gas-phase reaction CH3CH2OH + SiCl(OSiH3)3 → HCl + Si(OSiH3)3(OCH2CH3), second reactant: a molecular model of a chloride; surface modeled: silica
functional: ωB97M-V//ωB97X-D3(BJ)
remark: not checked against measurements
singlet TS enthalpy relative to isolated reactants (T = 298 K): 38.8 kJ mol⁻¹

gas-phase reaction e + MoO₂Cl₂(OH₂) → MoO₂Cl(OH₂) + Cl⁺ + 2e
functional: r2SCAN-D4//ωB97X-D3(BJ)
remark: not checked against measurements
thermochemical threshold Eth(0 K): 16.79 eV

gas-phase ion-pair dissociation e⁻ + IrH₂Cl₂ → IrHCl₂⁺ + H⁻ + e⁻
functional: r2SCAN-D4//ωB97X-D3(BJ)
remark: not checked against measurements
thermochemical threshold Eth(0 K): 11.51 eV

electron-attachment-induced cleavage of vapor-phase MoCl₂I into neutral MoClI and the atomic chlorine anion
functional: ωB97M-V//ωB97X-D3(BJ)
remark: not checked against measurements
thermochemical threshold Eth(0 K): 0.29 eV

a-InGaZnO₄ obtained at a quenching rate of 270 K ps⁻¹, O atom (bonded to 1 In and 2 Ga; 2.68 Å from the defect) at interstitial H (charge +1; as a hydroxyl; nearest metals Zn at 2.6 Å, In at 2.6 Å, In at 2.7 Å, Ga at 3.4 Å and Ga at 3.4 Å)
functional: HSE06 on r2SCAN geometries
remark: such values missed their lab check; a learned potential made the glass
nuclear quadrupole coupling constant C_Q of ¹⁷O: 5.74 MHz

GaMe3 adsorbed on fluorinated bixbyite In2O3(111), with 3.4 bridging F per nm², molecular adsorbate, areal density 0.56 nm⁻²
functional: r2SCAN+rVV10
remark: at best metastable, as a reacted form is lower in r2SCAN+rVV10
deformation energy of the substrate: 0.32 eV
adsorbate distortion energy: 0.96 eV
interaction term of the adsorption energy, with adsorbate and surface in their deformed geometries: -2.69 eV
nonlocal correlation contribution to the adsorption energy (dispersion): -0.47 eV

gaseous SiH(OMe), name: hydrido(methoxo)silicon
functional: ωB97M-V without VV10//ωB97X-D3(BJ)
remark: not checked against measurements
static isotropic electronic polarizability α_iso: 7.43 Å3

pristine Ir(111), N atom (bonded to 2 C and Si, and to Ir of the surface; one of 2 alike) of intact adsorbed SiMe2(NMe2)2, adsorption density 0.98 nm⁻²
functional: r2SCAN ΔSCF on r2SCAN+rVV10 geometries
remark: its lab check passed, but had no case like this
Fermi-referenced N 1s XPS binding energy calibrated to a single measured peak: 399.59 eV

HfSiO₄ in the amorphous state, reaction Hf-O + NH3 → Hf-NH2 + H-O of one molecule with one Hf-O bond, one representative bond of length 2.11 Å between the attacked Hf (bound to 6 O) and the departing O (bound to 1 Si and 2 Hf, at 92° and 135° to the bond)
functional: rev-vdW-DF2 on r2SCAN+rVV10 geometries
remark: barely checked against measurements; a learned potential made the glass; other bonds change too; probably about 0.2 eV too low, to judge by coupled cluster on molecules; the search is unsure in glasses with a metal; the attacked bond doesn't fully break
transition state energy ETS (referenced to the free gas and pristine glass): 1.57 eV
activation energy Ea from the lowest-energy pre-reaction state at the bond: 1.81 eV

m-HfO₂ (1̄11) slab in vacuum (P21/c, 6 cation layers), bare, doped with 1 Nb for Hf and 1 N for O per 44 Å² cell, dopants in the second cation layer
functional: PBEsol on r2SCAN+rVV10 geometries
remark: the same calculation in r2SCAN+rVV10 missed its lab check
segregation energy from the film's middle (negative if favorable): -0.161 eV per Nb

Cp adsorbed on Al-terminated Al3Ti(110)
functional: rev-vdW-DF2
remark: this method missed its lab check
formation energy w.r.t. CH₄(g) + H₂(g): 5.18 eV

a free-standing (110) film of 8 cation layers cut from cubic (Fm-3m) ZrO2, with 3 H2O taken up on each face per 36 Å² cell
functional: r2SCAN+rVV10
remark: not checked against measurements; the film left that phase as it relaxed, and what it became depends on the search
cation sublattice layer spacing L1–L2 (L1 at the surface, both faces averaged): 1.726 Å
cation sublattice layer spacing L2–L3 (L1 at the surface, both faces averaged): 1.933 Å
cation sublattice layer spacing L3–L4 (L1 at the surface, both faces averaged): 1.818 Å
cation sublattice layer spacing L4–L5 (L1 at the surface, both faces averaged): 1.871 Å